DFT results

| formula | symmetry | functional | formation energy [eV/atom] |
|---|---|---|---|
| Sr3CaMn3TiO12 | Pma2 | r2SCAN+U | -2.75 |
| MgMn5FeO12 | P1 | r2SCAN+U+rVV10 | -1.89 |
| Bi2ZnTiO6 | Cm | r2SCAN+rVV10 | -2.01 |
| AuGe2Te4 | P-42m | r2SCAN+rVV10 | 0.05 |
| LaFe2Ge2 | I4/mmm | DFT (r2SCAN) | -0.44 |
| C13H13F3N2O4S | P-1 | r2SCAN+rVV10 | -0.44 |
| Sc4CP | C2/c | DFT (r2SCAN) | -0.80 |
| scheelite-type RbOsO4 | - | DFT (r2SCAN) | -1.40 |
| TaNbRhCu | Pmmm | DFT (r2SCAN) | -0.20 |
| Rb2Ge2O3 | I2_13 | DFT (r2SCAN) | -1.57 |
| K3Na3VCl8 | R-3m | r2SCAN+U+rVV10 | -2.04 |
| Sr2MgAu2 | Immm | DFT (r2SCAN) | -0.67 |
| Zr2V3Rh | R-3m | DFT (r2SCAN) | -0.33 |
| CoInSn3 | C2/m | DFT (r2SCAN) | 0.13 |
| BaCa6O(PO4)4 | R-3m | DFT (r2SCAN) | -3.17 |
| C36H36Fe2O2S2Sn | P1 | r2SCAN+rVV10 | -0.01 |
| IrPdAl2 | P4/mmm | DFT (r2SCAN) | -0.96 |
| C10H10N2O8 | P-1 | r2SCAN+rVV10 | -0.61 |
| ScNiSi2 | Cmcm | DFT (r2SCAN) | -0.77 |
| Rb3La3UTe8 | R-3m | r2SCAN+rVV10 | -1.56 |
| Ca16Si17N34 | F-43m | DFT (r2SCAN) | -1.38 |
| Ba2PtSi3 | Fmmm | DFT (r2SCAN) | -0.75 |
| HfNi4Si2 | P42/mnm | DFT (r2SCAN) | -0.64 |
| Fe2CrI8 | Cm | r2SCAN+U+rVV10 | -0.34 |